| formula | symmetry | case | method | remark | result |
|---|---|---|---|---|---|
| Ba3SrZr2Nb2O12 | I4mm | -0.5% uniaxial strain along [001] | GGA-PBEsol | - | unit-cell edge length a 5.824 Å; lattice parameter c 16.38 Å; volumetric mass density 6.335 g/cm3; avg. NN distance r_NN 2.206 Å; minimum first-shell distance around Ba 2.880 Å; largest Ba–ligand distance in the first coordination shell 2.967 Å |
| hexagonal HfTaN2 | P-6m2, No. 187 | - | PET-OMAD-S (machine-learned potential) | - | lowest zone-centre optic mode frequency (negative when imaginary) 112.3 cm^-1 |
| InAlMgO4 | R3m | - | HSE06 hybrid DFT | - | computed E_g^dir 4.262 eV |
| monoclinic GeSiO4 | P2_1, No. 4 | under uniaxial strain of +3% in the [100] direction, other dimensions fixed | HSE06@PBE | - | computed E_g^dir 6.080 eV |
| CsCl-type VRu | - | -1% equibiaxial strain in (001) | SevenNet-l3i5 (machine-learned potential) | - | lowest zone-centre optic mode frequency (negative when imaginary) 54.69 cm^-1 |
| rhombohedral GeSi3 | R3m, No. 160 | +2% equibiaxial strain in (0001) | GGA-PBEsol | doubtful | elastic strain energy 10.19 meV atom⁻¹ |
| tetragonal BaMn2Sb2 | I4/mmm, No. 139 | - | DFT-LDA | - | magnetic moment 0.00 μ_B/atom |
| trigonal SnPtS4 | P3m1, No. 156 | +1.6% equibiaxial strain in (0001) | r2SCAN+D3(BJ) | - | elastic strain energy 6.402 meV atom⁻¹; average in-plane stress (tensile positive) 2.993 GPa |